{"compound": "LiZnPSe4", "space_group": "I-4, #82", "method": "r2SCAN+rVV10", "distance to the next valence band [eV]": 0.57}
{"compound": "Y2Te3", "space_group": "Fddd, #70", "method": "r2SCAN+rVV10", "distance to the next valence band [eV]": 0.00}
{"compound": "Rb10Se4S", "space_group": "I4/m, #87", "method": "r2SCAN+rVV10", "distance to the next valence band [eV]": 0.00}
{"compound": "RbAg2SbCl6", "space_group": "R3, #146", "method": "r2SCAN+rVV10", "distance to the next valence band [eV]": 0.00}
{"compound": "SrInAlF6", "space_group": "P312, #149", "method": "r²SCAN", "distance to the next valence band [eV]": 2.41}
{"compound": "CaC2", "space_group": "I4/mmm, #139", "method": "r²SCAN", "distance to the next valence band [eV]": 1.33}
{"compound": "Fr2PdF4", "space_group": "P4/mmm", "method": "r²SCAN", "distance to the next valence band [eV]": 0.07}
{"compound": "RbBaPO4", "space_group": "Pnma", "method": "r²SCAN", "distance to the next valence band [eV]": 0.00}
{"compound": "Cs2KHTe", "space_group": "P4/mmm, #123", "method": "r2SCAN+rVV10", "distance to the next valence band [eV]": 0.16}
{"compound": "La2AuScTe5", "space_group": "Cmc21", "method": "r2SCAN+rVV10", "distance to the next valence band [eV]": 0.48}
{"compound": "La3Co2ScO9", "space_group": "P-3m1, #164", "method": "r2SCAN+U", "distance to the next valence band [eV]": 0.00}
{"compound": "RaCdOTe", "space_group": "P63mc, #186", "method": "r2SCAN+rVV10", "distance to the next valence band [eV]": 0.00}
{"compound": "La2Si2O7", "space_group": "C2/m, #12", "method": "r²SCAN", "distance to the next valence band [eV]": 0.10}
{"compound": "K2PmErTe4", "space_group": "P2/m, #10", "method": "r2SCAN+rVV10", "distance to the next valence band [eV]": 0.00}
{"compound": "C7H6FNS", "space_group": "P-1, #2", "method": "r2SCAN+rVV10", "distance to the next valence band [eV]": 0.01}
{"compound": "C14H12N2O4", "space_group": "P-1, #2", "method": "r2SCAN+rVV10", "distance to the next valence band [eV]": 0.00}
{"compound": "C6H14ClNO5", "space_group": "P21, #4", "method": "r2SCAN+rVV10", "distance to the next valence band [eV]": 0.00}
{"compound": "Sr2RhSbO6", "space_group": "P21/c, #14", "method": "r²SCAN", "distance to the next valence band [eV]": 0.00}
{"compound": "SbP2O7", "space_group": "P21/c", "method": "r²SCAN", "distance to the next valence band [eV]": 0.00}
{"compound": "pyrochlore Pb2Rh2O7", "method": "r²SCAN", "distance to the next valence band [eV]": 0.00}
{"compound": "NaInP2O7", "space_group": "P21/c, #14", "method": "r²SCAN", "distance to the next valence band [eV]": 0.06}
{"compound": "La2Bi4O9", "space_group": "P-3c1, #165", "method": "r²SCAN", "distance to the next valence band [eV]": 0.00}
{"compound": "C4H5NO3", "space_group": "P212121", "method": "r2SCAN+rVV10", "distance to the next valence band [eV]": 0.00}
{"compound": "RbNb(AsO4)2", "space_group": "C2/m", "method": "r²SCAN", "distance to the next valence band [eV]": 0.03}
{"compound": "ZnAl2GeN4", "space_group": "I-42m, #121", "method": "r²SCAN", "distance to the next valence band [eV]": 0.00}
{"compound": "SbNS2F6", "space_group": "C2/m, #12", "method": "r2SCAN+rVV10", "distance to the next valence band [eV]": 0.04}
{"compound": "BaSc2(P2O7)2", "space_group": "P-1", "method": "r²SCAN", "distance to the next valence band [eV]": 0.00}
{"compound": "CaIn2F8", "space_group": "C2/m, #12", "method": "r²SCAN", "distance to the next valence band [eV]": 0.00}
{"compound": "RbNaSe3", "space_group": "Cmc21, #36", "method": "r2SCAN+rVV10", "distance to the next valence band [eV]": 0.09}
{"compound": "AgInTeS", "space_group": "I212121, #24", "method": "r2SCAN+rVV10", "distance to the next valence band [eV]": 0.00}
{"compound": "Li2Mg2TeO6", "space_group": "C2/m, #12", "method": "r²SCAN", "distance to the next valence band [eV]": 0.43}
{"compound": "KTl2AgF8", "space_group": "Pmmm, #47", "method": "r²SCAN", "distance to the next valence band [eV]": 0.00}